{"compound": "BaPtSi3", "space_group": "No. 107", "system": "uniaxially strained by -1.5% along [001]", "method": "PET-MAD-S 1.6 (machine-learned potential)", "mean atomic volume [A^3/atom]": 20}
{"compound": "HfV4N5", "space_group": "No. 71", "system": "lattice fixed to that of HfTi4N5", "method": "PBEsol", "⟨dNN⟩ [Å]": 2.063, "V-site bond length averaged over the 6 nearest neighbours [Å]": 2.130}
{"compound": "NiCu", "space_group": "No. 65", "method": "WC", "D(EF) [states/eV per atom]": 0.793, "avg. Fermi velocity vF [10⁵ m/s]": 3.456, "E − E(CuPt-type) [meV atom⁻¹]": 48.39}
{"compound": "RbN2", "space_group": "No. 139", "system": "biaxially strained by +1.5% in the (100) plane, cell otherwise fixed", "method": "PBEsol", "theoretical band-gap energy [eV]": 0.0}
{"compound": "Sr2ZrHfO6", "space_group": "No. 127", "method": "PBE", "remark": "doubtful: it includes the strain energy of another functional's geometry", "total energy with respect to the I4/m-ordered phase [meV atom⁻¹]": 0.051}
{"compound": "Cu2BiSbS4", "space_group": "P21/m", "system": "-1.2% uniaxial strain along [010]", "method": "PBE", "hole eff. mass (directional harmonic avg.) [m_e]": 1.134, "strain energy Es [meV atom⁻¹]": 0.788, "longitudinal stress in uniaxial tension (+) or compression (−) [GPa]": -0.874}
{"compound": "Os2CdZn4Ga", "space_group": "No. 166", "system": "16 GPa", "method": "PET-OMAD-S (machine-learned potential)", "mean atomic volume [A^3/atom]": 13}
{"compound": "Mg3PdCu8", "space_group": "No. 115", "system": "+4.5% [100]/[001] shear strain", "method": "revPBE", "electronic density of states near the Fermi level (within about 0.4 eV) [states/eV per atom]": 0.349}
{"compound": "ZrNb4VN6", "space_group": "No. 156", "method": "PBEsol", "formation energy from the elements [eV per atom]": -1.3}
{"compound": "Ru6GeAs", "space_group": "R-3m", "method": "LAK", "theoretical band-gap energy [eV]": 0.0}
{"compound": "NiMn", "space_group": "No. 187", "method": "PBEsol", "remark": "not the ground state; doubtful", "electronic density of states near the Fermi level (within about 0.2 eV) [states/eV per atom]": 1.497, "avg. Fermi velocity vF [10⁵ m/s]": 2.683}
{"compound": "TiVCN", "space_group": "No. 156", "method": "PBEsol", "theoretical density [g/cm^3]": 5.566, "⟨dNN⟩ [Å]": 2.091, "unit-cell edge length a [Å]": 2.842, "unit cell dimension c [Å]": 5.324, "V-site bond length averaged over the 6 nearest neighbours [Å]": 2.078}